DFT results

According to r2SCAN, the (001) surface of Mg17GaAl11 (Cm) (ending in 2 Mg over 2 Al, Mg, 2 Mg, Mg and GaAl2) has a work function Φ of 3.79 eV.
According to r2SCAN, the Sr<sub>2</sub>NdBiO<sub>6</sub>(11-3) surface (P2<sub>1</sub>/c) (outermost layer O (out of 3 O), subsurface 2 O (out of 3 O) and O) (remark: 4f levels left out) has a calculated surface band gap of 1.37 eV.
According to HSE06, the Sr<sub>2</sub>RhF<sub>8</sub>(110) surface (C2/m) (outermost layer F, subsurface Sr, from the bulk band edges) has an E<sub>vac</sub> − E<sub>VBM</sub> of 7.89 eV.
At the r²SCAN+rVV10 level, the AgCoTe<sub>4</sub>(20-1) surface (C2/m) (outermost layer a half-occupied layer of Te, subsurface Ag and, on the other side, outermost layer a half-occupied layer of Te, subsurface Te and Co) shows an average surface energy of the two slab faces of 0.63 J/m^2 and a mean direction-averaged surface stress (tensile positive) of 1.1 N/m.
At the HSE06 level, V<sub>Mg</sub> in ordered Mg<sub>0.75</sub>Hg<sub>0.25</sub>S (Pmn2<sub>1</sub>) (on the 4b lattice site at 0.25, 0.67, 0.0) shows a transition level (0/2−) above E<sub>v</sub> of 1.57 eV and a transition level (0/2−) below E<sub>c</sub> of 1.66 eV.
According to r²SCAN with HSE06 band edges, V<sub>Zn</sub> in ordered Mg<sub>0.75</sub>Zn<sub>0.25</sub>O (Cm) has a ZPL position for electron capture by a center of charge -1 of 1.58 eV, a relaxation energy for electron capture in charge state -1 of 0.85 eV, an avg. phonon energy (e⁻ capture at q = -1) of 61 meV, a lower bound to the Huang-Rhys S factor for electron capture at a centre in charge state -1 of 14.0, a classical ΔE<sub>b</sub> for nonradiative electron capture at charge -1 of 0.15 eV and a vertical emission energy for radiative electron capture by the -1 state of 0.72 eV.
According to r2SCAN, the (10-10) surface of Li3As (P63/mmc) (ending in half a plane of Li over Li2As, from the bulk band edges) has an E<sub>vac</sub> − E<sub>VBM</sub> of 3.06 eV.
According to r2SCAN, the PdSi<sub>2</sub>(100) surface (Cmce) (outermost layer 2 Si, subsurface Pd) has a work function Φ of 4.77 eV.
According to r2SCAN, the random-alloy phase of Ga<sub>1.5</sub>Y<sub>0.5</sub>Se<sub>3</sub> (Cc) (remark: The cell didn't keep the structure that is given, since its atoms moved up to 1.9 Å from their sites, so its values are those of a distorted form) has a formation energy from the elements of -0.97 eV atom⁻¹.
According to r2SCAN, the NbRh(001) surface (P2/m) (outermost layer NbRh, subsurface NbRh) has an average surface stress (f<sub>xx</sub> + f<sub>yy</sub>)/2 (positive in tension) of 2.8 N/m.
At the r²SCAN+rVV10 with HSE06 band edges level, S<sub>i</sub> in Ag<sub>3</sub>TaS<sub>4</sub> (P-43m) shows a N<sub>unpaired</sub> (q = 0) of 0.00, a N<sub>unpaired</sub> (q = -1) of 1 and a N<sub>unpaired</sub> (q = -2) of 0.00.
At the r²SCAN with HSE06 band edges level, K<sub>Ag</sub> in K<sub>2</sub>AgSb<sub>3</sub>O<sub>9</sub> (Pn-3) (in the growth regime where the defect forms most readily) shows a charge-state 0 formation energy (E<sub>F</sub> at the VB maximum) of 0.12 eV.
According to r2SCAN, the Ba<sub>3</sub>CrS<sub>5</sub>(11-22) surface (P6<sub>3</sub>/mcm) (outermost layer BaS<sub>2</sub>, subsurface 2 Ba) has an average surface stress (f<sub>xx</sub> + f<sub>yy</sub>)/2 (positive in tension) of 0.4 N/m.
At the r2SCAN level, the hexagonal perovskite Ba<sub>3</sub>MgRu<sub>2</sub>O<sub>9</sub>(10-10) surface (outermost layer Ba<sub>2</sub>O<sub>2</sub> (out of Ba<sub>2</sub>Ru<sub>2</sub>O<sub>2</sub>), subsurface 2 O, 2 Ru (out of Ba<sub>2</sub>Ru<sub>2</sub>O<sub>2</sub>) and 4 O) shows a calculated surface band gap of 1.37 eV.
At the PBE0 level, the C<sub>O</sub>–Al<sub>Hf</sub> pair in ordered Hf<sub>0.5</sub>Zr<sub>0.5</sub>O<sub>2</sub> (Pc) (modeled as an ordered alloy) (remark: the host may rearrange around C_O(+4)) shows a pair binding energy (Al<sub>Hf</sub>′ + C<sub>O</sub><sup>••••</sup> ⇌ (Al<sub>Hf</sub>-C<sub>O</sub>)<sup>•••</sup>, positive means attraction) of 2.84 eV.
At the r2SCAN level, Sr3WO6 (P21/c) shows a closest W–O contact distance of 1.92 Å and a closest Sr–O contact distance of 2.42 Å.